Simulation summary

DD-PBE0 on HSE06 geometries predicts that a substitutional W dopant in cubic diamond (carbon) (charge 0, spin 1, about Td symmetry, nucleus: C with 4 C at 1.54 to 1.56 Å, 2.96 Å from the atom with the most spin, mean of 12 alike) has an isotropic ¹³C hyperfine coupling constant of 0.36 MHz, an anisotropic ¹³C HFC A_aniso (A∥ = A_iso + 2A_aniso) of 0.65 MHz and a spin density integrated over the atom's Voronoi cell of 0.004 electrons.

r2SCAN on HSE06 geometries gives Cu on Si's site in 3C-SiC (F-43m) (3C polytype, charge -2, spin 1/2, about C1 symmetry, nucleus: C with 4 Si at 1.87 to 1.91 Å, 4.76 Å from the atom with the most spin, the lower in isotropic coupling's size of 2 such) (remark: in a test radical the isotropic part was over 25% off the all-electron value) an isotropic ¹³C hyperfine coupling constant of 10.7 MHz and an anisotropic ¹³C HFC A_aniso (A∥ = A_iso + 2A_aniso) of 1.96 MHz.